Relaxed structures from a DFT study of interstitial Be at the 90° Shockley partial in Si (Fd-3m)

They can include metastable forms and reference structures, such as a clean host or a free molecule. Learned potentials proposed many of the starting structures, and made any amorphous part.

The defect in the dipole's cell (BeSi576), relaxed in r2SCAN:
577
Lattice="18.8602 -18.9094 0.0129 21.0645 18.9094 -0.0214 0 0 15.3992" pbc="T T T"
Si 19.647 -16.154 0.024
Si 21.833 -15.353 0.024
Si 15.078 -13 0.02
Si 21.738 -12.998 0.017
Si 17.298 -12.204 0.021
Si 23.921 -12.173 0.015
Si 10.55 -9.876 0.021
Si 17.264 -9.839 0.016
Si 23.889 -9.835 0.01
Si 19.489 -9.053 0.014
Si 19.516 -6.693 0.013
Si 28.306 -6.015 0.023
Si 8.262 -5.889 0.014
Si 15.069 -5.9 0.008
Si 21.742 -5.903 0.009
Si 28.359 -3.698 0.031
Si 34.816 -3.624 0.005
Si 8.189 -3.515 0.003
Si 15.167 -3.533 0.006
Si 21.843 -3.544 0.01
Si 3.687 -2.76 0.025
Si 17.44 -2.757 0.006
Si 24.071 -2.746 0
Si 17.732 -0.406 0.013
Si 1.097 0.394 0.037
Si 19.968 0.398 -0.005
Si 20.256 2.747 0.007
Si 34.031 2.7 0.02
Si 7.345 2.789 0.005
Si 13.746 2.894 0.018
Si 29.322 3.407 0.033
Si 22.506 3.542 0.006
Si 36.237 3.546 0.011
Si 15.954 3.608 0.008
Si 29.36 5.81 0.02
Si 16.016 5.944 0.01
Si 22.617 5.901 0.005
Si 31.609 6.629 0.006
Si 18.227 6.712 0.004
Si 24.863 6.673 0.007
Si 24.895 9.04 0.005
Si 11.646 9.064 -0.011
Si 18.25 9.058 0.007
Si 13.847 9.838 0.024
Si 20.458 9.849 0.002
Si 27.131 9.821 0.016
Si 20.425 12.205 0.001
Si 27.106 12.198 0.005
Si 16.022 12.949 -0.002
Si 22.635 12.992 -0.001
Si 22.544 15.351 -0.001
Si 18.115 16.138 -0.003
Si 30.535 -2.872 0.109
Si 3.36 -0.4 0.086
Si 7.636 0.426 0.075
Si 13.824 12.174 0.052
Si 13.349 0.612 0.265
Be 31.52 -0.568 0.987
Si 11.137 0.616 1.258
Si 11.721 -3.428 1.809
Si 33.489 -0.549 1.833
Si 27.599 -0.429 1.832
Si 10.581 2.868 1.762
Si 18.43 -12.988 1.944
Si 25.029 -12.96 1.926
Si 13.904 -12.259 1.943
Si 20.635 -12.198 1.94
Si 13.896 -9.867 1.934
Si 20.599 -9.842 1.936
Si 27.191 -9.818 1.908
Si 16.135 -9.065 1.943
Si 29.414 -9.099 1.931
Si 9.433 -9.049 1.946
Si 22.806 -9.044 1.936
Si 29.407 -6.781 1.936
Si 16.166 -6.689 1.944
Si 22.83 -6.692 1.934
Si 9.437 -6.643 1.934
Si 18.411 -5.909 1.94
Si 25.044 -5.911 1.924
Si 11.688 -5.828 1.873
Si 25.134 -3.556 1.92
Si 18.513 -3.545 1.943
Si 20.762 -2.752 1.933
Si 27.359 -2.802 1.934
Si 14.057 -2.703 1.911
Si 21.012 -0.398 1.928
Si 23.267 0.397 1.887
Si 37.736 0.404 1.929
Si 23.609 2.742 1.925
Si 4.082 2.759 1.939
Si 16.966 2.757 1.938
Si 32.752 3.372 1.936
Si 19.192 3.547 1.935
Si 25.905 3.49 1.92
Si 6.233 3.607 1.909
Si 12.714 3.73 1.923
Si 32.73 5.789 1.927
Si 19.297 5.902 1.931
Si 25.986 5.865 1.925
Si 12.737 6.037 1.931
Si 14.95 6.745 1.934
Si 21.522 6.697 1.93
Si 8.347 6.769 1.864
Si 28.269 9.019 1.939
Si 14.954 9.074 1.942
Si 21.557 9.056 1.929
Si 17.155 9.849 1.931
Si 23.783 9.843 1.928
Si 17.122 12.191 1.932
Si 23.759 12.208 1.928
Si 19.314 12.99 1.928
Si 25.983 13.004 1.93
Si 19.221 15.341 1.924
Si 21.407 16.142 1.923
Si 21.102 18.502 1.934
Si 16.336 -16.146 1.951
Si 18.535 -15.345 1.951
Si 31.582 -5.95 1.992
Si 4.84 -3.538 1.954
Si 33.79 -2.866 1.959
Si 7.063 -2.709 1.96
Si 14.528 -0.374 2.011
Si 4.489 0.412 2.007
Si 16.744 0.402 1.963
Si 30.404 2.629 2.005
Si 28.251 6.618 1.958
Si 31.595 -3.602 2.066
Si 6.8 -0.342 2.111
Si 29.856 0.312 2.276
Si 11.235 -0.343 3.465
Si 9.472 3.683 3.698
Si 26.09 -9.07 3.839
Si 26.091 -6.742 3.848
Si 12.793 -6.637 3.828
Si 28.305 -6.041 3.849
Si 24.073 -2.762 3.845
Si 10.661 -2.651 3.757
Si 24.286 -0.409 3.819
Si 36.656 -0.407 3.839
Si 26.509 0.358 3.759
Si 34.395 0.37 3.783
Si 34.013 2.717 3.849
Si 13.686 2.783 3.829
Si 22.517 3.543 3.849
Si 36.232 3.543 3.846
Si 9.454 6.008 3.766
Si 24.875 6.682 3.846
Si 24.911 9.057 3.849
Si 27.149 12.247 3.849
Si 22.527 15.339 3.849
Si 19.656 -16.147 3.877
Si 21.841 -15.343 3.876
Si 15.078 -13.005 3.865
Si 21.739 -12.992 3.866
Si 17.299 -12.209 3.867
Si 23.931 -12.195 3.86
Si 10.55 -9.879 3.866
Si 23.892 -9.852 3.857
Si 17.267 -9.846 3.863
Si 19.491 -9.059 3.861
Si 12.778 -9.037 3.85
Si 19.52 -6.7 3.859
Si 15.054 -5.873 3.867
Si 21.743 -5.906 3.858
Si 8.325 -5.809 3.867
Si 28.328 -3.733 3.853
Si 21.846 -3.551 3.852
Si 34.841 -3.621 3.898
Si 15.126 -3.496 3.873
Si 8.314 -3.393 3.858
Si 3.663 -2.769 3.87
Si 17.417 -2.743 3.87
Si 3.347 -0.408 3.877
Si 17.708 -0.393 3.929
Si 1.118 0.404 3.858
Si 13.431 0.425 3.903
Si 19.973 0.399 3.884
Si 20.266 2.749 3.859
Si 26.988 2.685 3.868
Si 7.299 2.891 3.861
Si 15.902 3.557 3.858
Si 29.362 5.803 3.907
Si 15.993 5.91 3.858
Si 22.627 5.906 3.851
Si 31.613 6.624 3.857
Si 18.209 6.69 3.854
Si 11.647 6.771 3.854
Si 18.239 9.04 3.853
Si 11.643 9.089 3.861
Si 13.853 9.839 3.866
Si 20.448 9.838 3.855
Si 27.152 9.854 3.855
Si 13.833 12.169 3.885
Si 20.417 12.194 3.853
Si 16.027 12.952 3.869
Si 22.625 12.983 3.851
Si 18.13 16.144 3.856
Si 30.463 -2.869 4.012
Si 29.333 3.397 3.96
Si 7.709 0.601 4.128
Si 29.904 -0.629 4.512
Si 9.912 0.607 5.128
Si 27.691 -0.617 5.508
Si 10.449 2.851 5.63
Si 11.711 -3.438 5.742
Si 33.449 -0.432 5.743
Si 8.36 6.749 5.715
Si 16.316 -16.152 5.8
Si 18.522 -15.353 5.801
Si 18.422 -12.995 5.796
Si 25.027 -12.945 5.799
Si 13.947 -12.207 5.789
Si 20.629 -12.206 5.793
Si 20.591 -9.851 5.789
Si 13.918 -9.833 5.775
Si 27.196 -9.827 5.76
Si 9.432 -9.054 5.791
Si 22.798 -9.059 5.782
Si 29.401 -9.063 5.792
Si 16.153 -9.049 5.785
Si 9.436 -6.652 5.788
Si 16.181 -6.682 5.781
Si 22.817 -6.713 5.782
Si 29.398 -6.74 5.798
Si 31.603 -5.997 5.833
Si 18.425 -5.906 5.783
Si 25.028 -5.943 5.775
Si 11.682 -5.836 5.766
Si 4.824 -3.556 5.786
Si 25.09 -3.608 5.775
Si 18.531 -3.547 5.781
Si 27.301 -2.898 5.762
Si 20.781 -2.751 5.779
Si 33.718 -2.796 5.79
Si 7.032 -2.712 5.775
Si 14.017 -2.697 5.821
Si 21.059 -0.402 5.79
Si 4.326 0.406 5.831
Si 23.3 0.401 5.769
Si 37.755 0.404 5.751
Si 4.085 2.771 5.789
Si 16.952 2.752 5.787
Si 23.6 2.75 5.778
Si 19.186 3.541 5.78
Si 25.877 3.518 5.775
Si 32.869 3.51 5.796
Si 6.241 3.629 5.804
Si 12.661 3.584 5.756
Si 12.706 5.929 5.764
Si 19.295 5.9 5.78
Si 25.975 5.886 5.776
Si 32.79 5.881 5.781
Si 14.915 6.706 5.78
Si 21.523 6.689 5.777
Si 28.233 6.653 5.801
Si 14.935 9.048 5.789
Si 21.556 9.049 5.777
Si 28.261 9.04 5.784
Si 17.147 9.816 5.78
Si 23.783 9.831 5.776
Si 17.126 12.156 5.781
Si 23.754 12.196 5.774
Si 19.312 12.985 5.778
Si 25.976 12.989 5.774
Si 19.231 15.341 5.78
Si 21.418 16.144 5.779
Si 21.143 18.51 5.771
Si 31.587 -3.676 5.881
Si 6.533 -0.377 5.888
Si 16.58 0.409 5.852
Si 30.645 2.675 5.876
Si 14.261 -0.335 5.951
Si 31.253 0.369 6.137
Si 9.818 -0.376 7.312
Si 26.768 0.33 7.526
Si 10.411 -2.684 7.599
Si 24.447 -0.41 7.638
Si 34.527 0.368 7.641
Si 9.468 3.676 7.589
Si 9.444 5.999 7.643
Si 19.652 -16.15 7.728
Si 21.838 -15.348 7.726
Si 15.078 -12.997 7.721
Si 21.744 -12.99 7.718
Si 17.299 -12.202 7.722
Si 23.928 -12.161 7.715
Si 10.552 -9.868 7.72
Si 17.265 -9.837 7.716
Si 23.902 -9.819 7.71
Si 12.787 -9.055 7.701
Si 19.49 -9.052 7.714
Si 26.109 -9.037 7.686
Si 12.816 -6.669 7.678
Si 19.52 -6.692 7.713
Si 26.128 -6.698 7.699
Si 8.262 -5.889 7.713
Si 15.071 -5.897 7.708
Si 21.747 -5.902 7.709
Si 28.341 -5.932 7.719
Si 28.387 -3.587 7.725
Si 34.816 -3.632 7.694
Si 8.189 -3.515 7.702
Si 15.169 -3.531 7.706
Si 21.853 -3.543 7.708
Si 3.689 -2.761 7.728
Si 17.442 -2.756 7.706
Si 24.088 -2.753 7.698
Si 17.738 -0.405 7.714
Si 36.739 -0.411 7.683
Si 19.978 0.398 7.697
Si 20.26 2.747 7.707
Si 27.026 2.689 7.663
Si 34.026 2.704 7.724
Si 7.345 2.789 7.705
Si 13.745 2.893 7.718
Si 29.336 3.431 7.73
Si 22.512 3.54 7.706
Si 36.235 3.548 7.714
Si 15.951 3.612 7.707
Si 29.365 5.827 7.715
Si 16.014 5.949 7.707
Si 22.619 5.899 7.705
Si 31.612 6.641 7.703
Si 11.648 6.742 7.683
Si 18.226 6.713 7.705
Si 24.866 6.67 7.706
Si 24.896 9.038 7.705
Si 11.644 9.065 7.69
Si 18.249 9.058 7.709
Si 13.85 9.827 7.72
Si 20.458 9.849 7.703
Si 27.132 9.82 7.713
Si 13.829 12.159 7.748
Si 20.425 12.204 7.704
Si 27.107 12.197 7.703
Si 16.024 12.942 7.694
Si 22.636 12.992 7.702
Si 22.546 15.35 7.704
Si 18.114 16.133 7.698
Si 30.601 -2.854 7.836
Si 3.367 -0.4 7.796
Si 1.108 0.398 7.755
Si 7.636 0.426 7.775
Si 13.345 0.612 7.965
Si 31.15 -0.61 8.323
Si 11.135 0.616 8.958
Si 33.335 -0.606 9.392
Si 11.721 -3.427 9.508
Si 10.58 2.867 9.462
Si 18.428 -12.99 9.644
Si 25.029 -12.959 9.625
Si 13.901 -12.257 9.643
Si 20.635 -12.198 9.641
Si 13.896 -9.865 9.634
Si 20.6 -9.842 9.636
Si 27.188 -9.818 9.607
Si 16.135 -9.064 9.643
Si 29.405 -9.094 9.626
Si 9.433 -9.046 9.646
Si 22.808 -9.042 9.636
Si 29.398 -6.773 9.632
Si 16.167 -6.687 9.643
Si 22.835 -6.691 9.633
Si 9.437 -6.642 9.634
Si 18.414 -5.907 9.639
Si 25.05 -5.908 9.624
Si 11.688 -5.827 9.572
Si 25.14 -3.556 9.626
Si 18.519 -3.543 9.642
Si 33.751 -2.896 9.636
Si 20.771 -2.752 9.632
Si 14.057 -2.703 9.61
Si 21.047 -0.4 9.616
Si 27.603 -0.427 9.572
Si 23.323 0.387 9.57
Si 37.713 0.4 9.637
Si 23.622 2.736 9.619
Si 4.084 2.759 9.64
Si 16.965 2.76 9.635
Si 32.739 3.384 9.636
Si 19.192 3.548 9.633
Si 25.918 3.48 9.617
Si 6.234 3.607 9.609
Si 12.714 3.729 9.622
Si 32.725 5.798 9.625
Si 19.297 5.903 9.63
Si 25.991 5.858 9.621
Si 12.737 6.036 9.629
Si 14.95 6.743 9.635
Si 21.523 6.696 9.628
Si 8.345 6.768 9.564
Si 28.269 9.022 9.638
Si 14.954 9.071 9.644
Si 21.558 9.056 9.629
Si 17.154 9.85 9.633
Si 23.784 9.841 9.627
Si 17.118 12.193 9.635
Si 23.76 12.206 9.628
Si 19.311 12.989 9.629
Si 25.984 13.002 9.63
Si 19.215 15.339 9.625
Si 21.402 16.141 9.625
Si 21.088 18.5 9.641
Si 16.331 -16.149 9.652
Si 18.532 -15.346 9.652
Si 31.593 -6.015 9.71
Si 4.842 -3.541 9.655
Si 27.357 -2.784 9.65
Si 7.064 -2.71 9.661
Si 14.527 -0.374 9.709
Si 4.497 0.413 9.711
Si 16.742 0.404 9.658
Si 30.386 2.654 9.714
Si 28.252 6.623 9.656
Si 31.58 -3.694 9.766
Si 6.805 -0.342 9.813
Si 29.809 0.351 9.952
Si 11.235 -0.343 11.165
Si 34.241 0.329 11.426
Si 9.472 3.682 11.397
Si 26.091 -9.066 11.539
Si 12.793 -6.636 11.528
Si 24.078 -2.759 11.55
Si 10.662 -2.651 11.457
Si 24.305 -0.406 11.532
Si 36.565 -0.418 11.508
Si 26.537 0.344 11.495
Si 33.988 2.698 11.538
Si 13.687 2.783 11.528
Si 22.52 3.54 11.542
Si 36.214 3.527 11.544
Si 22.628 5.903 11.547
Si 9.453 6.006 11.464
Si 24.877 6.679 11.542
Si 24.913 9.055 11.547
Si 22.526 15.338 11.547
Si 18.11 16.145 11.55
Si 19.656 -16.148 11.575
Si 21.84 -15.343 11.575
Si 15.067 -13.016 11.564
Si 21.739 -12.992 11.566
Si 17.291 -12.217 11.566
Si 23.93 -12.194 11.56
Si 10.55 -9.877 11.566
Si 17.264 -9.852 11.562
Si 23.892 -9.85 11.557
Si 19.488 -9.062 11.56
Si 12.778 -9.036 11.551
Si 19.52 -6.702 11.558
Si 26.092 -6.737 11.55
Si 28.306 -6.031 11.552
Si 15.054 -5.872 11.566
Si 21.744 -5.905 11.555
Si 8.326 -5.809 11.568
Si 28.329 -3.72 11.563
Si 21.85 -3.55 11.553
Si 34.816 -3.608 11.592
Si 15.127 -3.495 11.571
Si 8.315 -3.394 11.559
Si 3.662 -2.771 11.569
Si 17.419 -2.743 11.566
Si 3.347 -0.409 11.575
Si 17.713 -0.392 11.618
Si 1.116 0.403 11.555
Si 13.431 0.425 11.601
Si 19.981 0.397 11.566
Si 20.269 2.748 11.553
Si 26.986 2.68 11.577
Si 7.3 2.89 11.56
Si 15.902 3.557 11.557
Si 29.357 5.815 11.611
Si 15.993 5.91 11.559
Si 31.61 6.628 11.558
Si 18.209 6.691 11.554
Si 11.646 6.769 11.55
Si 18.238 9.041 11.554
Si 11.641 9.087 11.554
Si 13.855 9.82 11.576
Si 20.447 9.838 11.554
Si 27.153 9.852 11.556
Si 13.836 12.144 11.606
Si 20.416 12.193 11.553
Si 27.15 12.245 11.55
Si 16.017 12.959 11.569
Si 22.625 12.981 11.55
Si 30.468 -2.859 11.685
Si 29.32 3.416 11.665
Si 7.713 0.601 11.829
Si 29.922 -0.595 12.14
Si 9.914 0.607 12.829
Si 27.726 -0.603 13.297
Si 10.45 2.852 13.33
Si 11.712 -3.438 13.442
Si 37.715 0.396 13.415
Si 8.359 6.745 13.414
Si 21.117 18.507 13.45
Si 16.31 -16.157 13.492
Si 18.516 -15.358 13.497
Si 18.418 -12.999 13.494
Si 25.026 -12.947 13.498
Si 13.942 -12.213 13.489
Si 20.626 -12.209 13.491
Si 20.589 -9.852 13.488
Si 13.916 -9.837 13.474
Si 27.194 -9.832 13.458
Si 9.432 -9.056 13.493
Si 16.151 -9.052 13.485
Si 22.796 -9.059 13.481
Si 29.402 -9.075 13.487
Si 29.392 -6.756 13.493
Si 9.436 -6.653 13.49
Si 16.18 -6.684 13.48
Si 22.815 -6.711 13.482
Si 31.591 -5.994 13.537
Si 18.423 -5.907 13.482
Si 25.024 -5.937 13.475
Si 11.682 -5.836 13.466
Si 4.824 -3.556 13.485
Si 25.095 -3.597 13.483
Si 18.528 -3.548 13.479
Si 27.313 -2.899 13.488
Si 20.777 -2.753 13.477
Si 33.7 -2.804 13.504
Si 7.033 -2.713 13.475
Si 14.018 -2.697 13.52
Si 21.043 -0.401 13.481
Si 33.419 -0.447 13.482
Si 4.328 0.405 13.526
Si 16.584 0.408 13.545
Si 23.272 0.406 13.458
Si 4.085 2.769 13.487
Si 16.953 2.751 13.485
Si 23.593 2.752 13.477
Si 19.188 3.54 13.476
Si 25.869 3.522 13.474
Si 32.862 3.499 13.494
Si 6.241 3.627 13.503
Si 12.662 3.585 13.456
Si 12.706 5.93 13.462
Si 19.296 5.899 13.478
Si 25.972 5.888 13.477
Si 32.785 5.873 13.48
Si 14.917 6.701 13.485
Si 21.524 6.687 13.474
Si 28.23 6.654 13.507
Si 14.937 9.042 13.499
Si 21.557 9.048 13.476
Si 28.261 9.04 13.488
Si 17.145 9.822 13.48
Si 23.784 9.83 13.474
Si 17.121 12.164 13.48
Si 23.754 12.195 13.472
Si 19.309 12.988 13.476
Si 25.976 12.988 13.473
Si 19.222 15.344 13.474
Si 21.411 16.144 13.472
Si 31.564 -3.667 13.564
Si 6.535 -0.377 13.587
Si 14.263 -0.335 13.648
Si 30.632 2.674 13.572
Si 31.22 0.366 13.837
Si 9.819 -0.376 15.012
Si 26.644 0.341 15.231
Si 10.411 -2.684 15.299
Si 29.651 -0.66 15.338
Si 9.468 3.676 15.289
Si 9.445 5.999 15.342
Si 12.785 -9.059 15.401
Si 26.092 -9.063 15.385
Si 12.814 -6.673 15.378
Si 26.094 -6.733 15.398
Si 24.359 -0.394 15.357
Si 36.749 -0.406 15.374
Si 34.54 0.367 15.357
Si 26.995 2.686 15.37
Si 11.649 6.741 15.382
